| Compound | Space group | System | Method | Remark | Result |
|---|---|---|---|---|---|
| ZrPt₂Se₅Te | Cm, monoclinic | 2D sheet, number of layers: 3 | HSE06+D3 | - | mean nearest-neighbour (NN) spacing 2.530 angstrom; vertical distance between the top and bottom atoms 15.69 angstrom; mean interlayer distance 6.260 angstrom |
| TiRh₅Ga₄(1 1 0) surface | P4/mmm, tetragonal | 6.2 Å thick | HSE12s | - | DOS within ~0.2 eV of EF 0.408 states/eV per atom |
| Sc₂In₂S | R3̄m, rhombohedral | neutral In-on-Sc antisite (In_Sc), supercell of 35 atoms | r2SCAN | - | average outward relaxation of the first-neighbor shell around the defect -0.004 angstrom; max. displacement of host atoms 0.669 angstrom |
| TiSn₄S₅Se₅ | P3m1, trigonal | P substituting for Se (P_Se) (site 3 of 5), substituted fraction x = 1/15 | r2SCAN | doubtful: it includes the strain energy of another functional's geometry | substitution energy 2.12 eV |